Computed values

gaseous AlCl2(NHMe), name: dichloro(methylamido)aluminium / ωB97M-V//ωB97X-D3(BJ) / N 2p contribution to the orbital from which the electron is removed in vertical ionisation: 76 % / H 1s contribution to the orbital from which the electron is removed in vertical ionisation: 11 % / r.m.s. radius of the orbital that loses an electron on vertical ionisation: 1.4 Å
gaseous NiCl(NH2), name: amidochloronickel / ωB97M-V//ωB97X-D3(BJ) (remark: spin-contaminated) / N 2p contribution to the orbital from which the electron is removed in vertical ionisation: 92 % / Ni 3d contribution to the orbital from which the electron is removed in vertical ionisation: 5 % / r.m.s. radius of the orbital that loses an electron on vertical ionisation: 1.2 Å
gaseous BH2(NCO), name: (isocyanato)borane / ωB97M-V//ωB97X-D3(BJ) / N 2p contribution to the orbital from which the electron is removed in vertical ionisation: 41 % / O 2p contribution to the orbital from which the electron is removed in vertical ionisation: 22 % / H 1s contribution to the orbital from which the electron is removed in vertical ionisation: 22 % / B 2p contribution to the orbital from which the electron is removed in vertical ionisation: 8 % / r.m.s. radius of the orbital that loses an electron on vertical ionisation: 1.8 Å
gaseous SnCl3(NHtBu), name: (tert-butylamido)trichlorotin / ωB97M-V//ωB97X-D3(BJ) / N 2p contribution to the orbital from which the electron is removed in vertical ionisation: 73 % / C 2p contribution to the orbital from which the electron is removed in vertical ionisation: 12 % / Cl 3p contribution to the orbital from which the electron is removed in vertical ionisation: 5 % / r.m.s. radius of the orbital that loses an electron on vertical ionisation: 1.6 Å
gaseous NMe, name: methylnitrogen / ωB97M-V//ωB97X-D3(BJ) / N 2p contribution to the orbital from which the electron is removed in vertical ionisation: 79 % / H 1s contribution to the orbital from which the electron is removed in vertical ionisation: 15 % / C 2p contribution to the orbital from which the electron is removed in vertical ionisation: 5 % / r.m.s. radius of the orbital that loses an electron on vertical ionisation: 1.2 Å
gaseous WF5(NCO), name: pentafluoro(isocyanato)tungsten / ωB97M-V//ωB97X-D3(BJ) / N 2p contribution to the orbital from which the electron is removed in vertical ionisation: 55 % / O 2p contribution to the orbital from which the electron is removed in vertical ionisation: 31 % / F 2p contribution to the orbital from which the electron is removed in vertical ionisation: 9 % / r.m.s. radius of the orbital that loses an electron on vertical ionisation: 1.7 Å
gaseous ZnCl(NEt2), name: chloro(diethylamido)zinc / ωB97M-V//ωB97X-D3(BJ) / N 2p contribution to the orbital from which the electron is removed in vertical ionisation: 74 % / H 1s contribution to the orbital from which the electron is removed in vertical ionisation: 18 % / r.m.s. radius of the orbital that loses an electron on vertical ionisation: 1.5 Å
gaseous P(NMe2)3, name: tris(dimethylamino)phosphine / ωB97M-V//ωB97X-D3(BJ) / N 2p contribution to the orbital from which the electron is removed in vertical ionisation: 48 % / P 3p contribution to the orbital from which the electron is removed in vertical ionisation: 24 % / H 1s contribution to the orbital from which the electron is removed in vertical ionisation: 10 % / P 3s contribution to the orbital from which the electron is removed in vertical ionisation: 8 % / C 2p contribution to the orbital from which the electron is removed in vertical ionisation: 5 % / r.m.s. radius of the orbital that loses an electron on vertical ionisation: 1.8 Å
gaseous ScCl2(NCO), name: dichloro(isocyanato)scandium / ωB97M-V//ωB97X-D3(BJ) / N 2p contribution to the orbital from which the electron is removed in vertical ionisation: 53 % / O 2p contribution to the orbital from which the electron is removed in vertical ionisation: 30 % / Cl 3p contribution to the orbital from which the electron is removed in vertical ionisation: 13 % / r.m.s. radius of the orbital that loses an electron on vertical ionisation: 2.0 Å
gaseous In(NEtMe)2, name: bis(ethylmethylamido)indium / ωB97M-V//ωB97X-D3(BJ) (remark: spin-contaminated) / N 2p contribution to the orbital from which the electron is removed in vertical ionisation: 42 % / In 5s contribution to the orbital from which the electron is removed in vertical ionisation: 24 % / In 5p contribution to the orbital from which the electron is removed in vertical ionisation: 16 % / H 1s contribution to the orbital from which the electron is removed in vertical ionisation: 10 % / residual weight of the vertically ionized orbital after projecting out the occupied free-atom shells: 4 % / r.m.s. radius of the orbital that loses an electron on vertical ionisation: 2.2 Å
gaseous InMe(NH2)2, name: diamido(methyl)indium / ωB97M-V//ωB97X-D3(BJ) / N 2p contribution to the orbital from which the electron is removed in vertical ionisation: 98 % / r.m.s. radius of the orbital that loses an electron on vertical ionisation: 2.0 Å
gaseous ZrCl3(Me-amd), name: trichloro(N,N'-dimethylacetamidinato)zirconium / ωB97M-V//ωB97X-D3(BJ) / N 2p contribution to the orbital from which the electron is removed in vertical ionisation: 81 % / H 1s contribution to the orbital from which the electron is removed in vertical ionisation: 10 % / r.m.s. radius of the orbital that loses an electron on vertical ionisation: 1.9 Å
gaseous Zn(NHtBu)2, name: bis(tert-butylamido)zinc / ωB97M-V//ωB97X-D3(BJ) / N 2p contribution to the orbital from which the electron is removed in vertical ionisation: 82 % / C 2p contribution to the orbital from which the electron is removed in vertical ionisation: 9 % / r.m.s. radius of the orbital that loses an electron on vertical ionisation: 1.5 Å
gaseous InMe(NMe2)2, name: bis(dimethylamido)(methyl)indium / ωB97M-V//ωB97X-D3(BJ) / N 2p contribution to the orbital from which the electron is removed in vertical ionisation: 76 % / H 1s contribution to the orbital from which the electron is removed in vertical ionisation: 18 % / r.m.s. radius of the orbital that loses an electron on vertical ionisation: 2.1 Å
gaseous GeCl(NMe2), name: chloro(dimethylamido)germanium / ωB97M-V//ωB97X-D3(BJ) / N 2p contribution to the orbital from which the electron is removed in vertical ionisation: 64 % / H 1s contribution to the orbital from which the electron is removed in vertical ionisation: 16 % / Ge 4p contribution to the orbital from which the electron is removed in vertical ionisation: 10 % / Cl 3p contribution to the orbital from which the electron is removed in vertical ionisation: 5 % / C 2p contribution to the orbital from which the electron is removed in vertical ionisation: 4 % / r.m.s. radius of the orbital that loses an electron on vertical ionisation: 1.6 Å
gaseous GaMe2(NC4H8), name: dimethyl(pyrrolidino)gallium / ωB97M-V//ωB97X-D3(BJ) / N 2p contribution to the orbital from which the electron is removed in vertical ionisation: 71 % / H 1s contribution to the orbital from which the electron is removed in vertical ionisation: 13 % / C 2p contribution to the orbital from which the electron is removed in vertical ionisation: 7 % / Ga 4p contribution to the orbital from which the electron is removed in vertical ionisation: 6 % / r.m.s. radius of the orbital that loses an electron on vertical ionisation: 1.5 Å